According to r2SCAN meta-GGA, SrYPd2Al4 (Amm2) has an average Bader volume of Sr of 18.6 Å3, an average Bader volume of Y of 17.8 Å3, an average Bader volume of Pd of 32.8 Å3 and an average Bader volume of Al of 15.8 Å3.

At the r2SCAN meta-GGA level, InCu<sub>5</sub>Eu (R-3m, #166) shows an enthalpy of formation of -0.18 eV per atom.

According to r2SCAN+U+rVV10, CrLiK<sub>2</sub>Cl<sub>6</sub> (P-3m1, #164) has an E_above_hull of 0.0 meV/atom and a theoretical density of 2.46 g/cm³.

At the r2SCAN meta-GGA level, Al<sub>3</sub>PtHf<sub>3</sub>Si<sub>2</sub> (P-62m, #189) shows an interband contribution to ε<sub>2</sub> at 0.5 eV of 49, an interband contribution to ε<sub>2</sub> at 0.75 eV of 39, an interband contribution to ε<sub>2</sub> at 1 eV of 33, an interband contribution to ε<sub>2</sub> at 1.25 eV of 28, an interband contribution to ε<sub>2</sub> at 1.5 eV of 23 and an interband contribution to ε<sub>2</sub> at 2 eV of 25.

According to r2SCAN meta-GGA, AuAg<sub>2</sub>Zr (I-4m2, #119) has a width of the energy range where the principal components of Re ε differ in sign of 0.00 eV and an average interband ε₂ between 800 and 2500 nm of 36.

At the r2SCAN meta-GGA level, GaAuPd<sub>2</sub> (P4/mmm, #123) shows a resistivity × MFP, worst axis of 11.8 ×10⁻¹⁶ Ω m².

At the r2SCAN+rVV10 level, OsSrNa<sub>2</sub>Cl<sub>8</sub> (P2/m, #10) shows a NN Os–Cl separation of 2.31 Å, a NN Na–Cl separation of 2.66 Å and a NN Sr–Cl separation of 2.76 Å.

At the r2SCAN meta-GGA level, PbNiLu (P-62m, #189) shows a resistivity × MFP, worst axis of 63.8 ×10⁻¹⁶ Ω m².

At the r2SCAN meta-GGA level, Pt<sub>2</sub>NbTi (P4/mmm, #123) shows a shear modulus of elasticity of 107 GPa, an E-modulus of 278 GPa, a negative ratio of transverse to axial strain of 0.30, a theoretical density of 14 g/cm³, a bulk modulus of 228 GPa and a universal anisotropy of 1.0.

According to r2SCAN+rVV10, C<sub>3</sub>H<sub>9</sub>Cl<sub>3</sub>GaSb (Pnma, #62) has a modulus of the antimony nuclear quadrupole coupling e²Qq/h of 126 MHz and a highest NQR transition frequency for Sb of 37.6 MHz.

At the r2SCAN meta-GGA level, CsPO<sub>2</sub>S (P2<sub>1</sub>/c, #14) shows an electron effective mass for density of states calculations of 0.45 m0, an effective conduction band density of states (300 K) of 7.6e+18 per cm³, an energy separation to the next conduction band of 0.37 eV, a m<sub>h</sub>* of 45 m0, a valence-band density-of-states effective mass of 16 m0 and a N<sub>v</sub> at 300 K of 1.6e+21 per cm³.

At the r2SCAN meta-GGA level, AuSrAs<sub>2</sub> (Cmcm, #63) shows a V<sub>zz</sub>(Sr) of 2.28 ×10²¹ V/m², a strontium electric field gradient (EFG) asymmetry parameter of 0.00, a modulus of the strontium nuclear quadrupole coupling e²Qq/h of 16.8 MHz and a highest NQR transition frequency for Sr of 2.81 MHz.